Simulation summary

crystal & symmetry & method & remark & hole effective mass (harmonic mean over directions) [mₑ] \\
\hline
C$_{6}$ClI$_{2}$N$_{3}$O$_{6}$ & C2, #5 & r2SCAN+D3(BJ) & doubtful & 3.057 \\